DFT results

When monoclinic C<sub>7</sub>H<sub>18</sub>N<sub>2</sub>O<sub>6</sub> in P2<sub>1</sub>, no. 4 is calculated with r2SCAN+rVV10, the elastic tensor component C<sub>46</sub> is -0.4 GPa.